Simulation summary

With isotropic Eliashberg theory in r²SCAN, we obtain for AlB2-type ScB2 a Tc (isotropic Migdal–Eliashberg) of 0.1 K.
With isotropic Eliashberg theory in r²SCAN, we obtain for Ti2Si in I4/mcm, no. 140 a Tc (isotropic Migdal–Eliashberg) of 0.0 K.